amorphous InGaZnO_x (In/Ga/Zn molar ratio 3/1/1), In atom (bonded to 6 O; 3.97 Å from the defect) at interstitial H (charge -1; as H on metal; nearest metals Ga at 1.8 Å, In at 1.9 Å, Zn at 3.0 Å, In at 3.4 Å and In at 3.4 Å) / r²SCAN (remark: not checked against measurements; a learned potential made the glass; usually not the lowest form at this charge; without the cell's charged background, about 0.2 eV higher per unit of positive charge; with the core hole its sign may differ) / initial-state In 1s binding-energy shift (relative to its element's mean in the defect-free film): -0.34 eV / initial-state In 1s binding-energy shift (relative to the same atom without the defect): -0.24 eV
AlN(101̄0) (clean surface), I atom (in H2ISi; bonded to Si, and to Al of the surface) of reacted SiH2I2 (split into H2ISi (on Al and N) and I (on Al)), surface coverage 1.08 nm⁻² / r²SCAN on r²SCAN+rVV10 geometries (remark: other products may be lower) / Bader charge of I (ground state): -0.63 e / Bader charge of I (with the core hole, counting its charge): 0.03 e / adsorbate's gain of Bader electrons with the core hole (which overstates the charge transfer): 0.20
gas-phase WO₂Cl₂ + CH₃C(O)OH ⟶ WO₂(CH₃C(O)O)Cl + HCl / PW6B95-D3(BJ)//ωB97X-D3(BJ) (remark: the same calculation in ωB97M-V missed its lab check on transition metals' reaction enthalpies) / reaction enthalpy at 298 K: 1.5 kJ/mol
dissociation step Nb(CH₃)₃Cl₂(a) → Nb(CH₃)₂Cl₂(a) + CH₃(a) on the Si-terminated NbSi₂(101̄2) slab with extra Si preadsorbed at an areal density of 13.7 nm⁻², surface cell area 1.53 nm² / optB88-vdW//rev-vdW-DF2 (remark: the same calculation in rev-vdW-DF2 missed its lab check on clean surfaces' barriers; an adsorbed state may be short-lived; a ligand has nearly left the adsorbed molecule; the layer has a lower arrangement that the search missed; the barrier may be too high, as the path starts above the reactants' lowest state) / activation barrier from the adsorbed reactant: 0.67 eV
gaseous RuH(hfac)(CO)2⁺, doublet, cation of: dicarbonyl(hexafluoroacetylacetonato)hydridoruthenium / ωB97X-D3(BJ) / zero-point energy: 2.536 eV
single Co atom adsorbed at the B step edge (triangular microfacet) of Ru(0001) / GGA-PBEsol / energy at the step's foot relative to the terrace: -0.583 eV
Mo [Im-3m], N-S pair (interstitial N and S on Mo's site), 108-site supercell / RPBE on rescaled r²SCAN geometries (remark: not checked against measurements; the interaction reaches far, so further shells and periodic images may matter; only an order of magnitude, with no vibrational entropy) / log10 of the equilibrium pairing constant (the pairs' concentration over the product of the lone atoms', all per host atom, in dilute solution at 100 °C): 13.0 / log10 of the equilibrium pairing constant (the pairs' concentration over the product of the lone atoms', all per host atom, in dilute solution at 400 °C): 7.0
amorphous In-Ga oxide (In:Ga = 1:1), Ga atom (bonded to 4 O; to 5 O without the defect; 3.95 Å from the defect) at interstitial H (charge -1; as a hydroxyl; nearest metals Ga at 2.3 Å, Ga at 2.6 Å, In at 2.6 Å, Ga at 2.7 Å and In at 2.7 Å) / r²SCAN (remark: not checked against measurements; a learned potential made the glass; metals trap two of the electrons, and in HSE06 such forms are almost never as stable as charge +1; includes a lasting rearrangement of the glass; without the cell's charged background, about 0.2 eV higher per unit of positive charge; with the core hole its sign may differ) / initial-state Ga 1s binding-energy shift (relative to its element's mean in the defect-free film): 0.14 eV / initial-state Ga 1s binding-energy shift (relative to the same atom without the defect): 0.39 eV
monoclinic hafnium oxide [P2₁/c], interstitial Ni atom (Niᵢ), net magnetization 0 μB (q = +2), 1 μB (q = +1) / DD-r²SCAN (remark: a lower electronic state was found; such values missed their lab check) / emission width at 0 K (electron capture at charge +2): 0.65 eV
reaction Ti(CH3)2Cp2* → Ti(CH2)(CH3)Cp2* + H* on Si-terminated C54-TiSi2(111) precovered with 3.9 N(CH3)2 per nm², surface cell area 1.82 nm² / RPBE//rev-vdW-DF2 (remark: the barrier may be too high, as the path starts above the reactants' lowest state; the layer rearranges into a higher form than its reference, and a lower one may exist; the search may have missed a lower arrangement of the layer; only an estimate, as no saddle converged) / energy of the transition state relative to the gas-phase reactant: 4.32 eV / energy of the transition state less that on the clean surface, both relative to the gas: 3.14 eV
amorphous In-Zn oxide (In:Zn = 2:1), O atom (bonded to 1 In and 3 Zn; 3.26 Å from the defect) at an O vacancy with one H 3.7 Å away (charge -1; as H on metal; the missing O was bonded to 1 In and 2 Zn; the metals nearest to the vacant site are Zn at 1.7 Å, In at 1.8 Å, Zn at 1.8 Å, Zn at 3.0 Å and In at 3.4 Å) / r²SCAN (remark: such values missed their lab check; a learned potential made the glass; it may ionize in a larger cell; metals trap two of the electrons, and in HSE06 such forms are almost never as stable as charge +1) / quadrupole coupling C_Q of ¹⁷O: -2.74 MHz / field-gradient asymmetry η: 0.32
bare rutile TiO2(110), ordered monolayer of the carboxylic acid C12H24O3 (R-COOH → RCOO* + H*, R = 11-hydroxyundecyl, H* on a surface anion) / BEEF-vdW on rev-vdW-DF2 geometries (remark: not checked against measurements; sensitive to the slab's thickness; a small difference, which magnifies errors; at one density or more, not every molecule is bonded to the surface; at one density or more, protons moved, so the layer isn't quite the equation's product) / reaction energy per added molecule (on going from 3.49 to 5.23 per nm², negative if favourable): -1.2 eV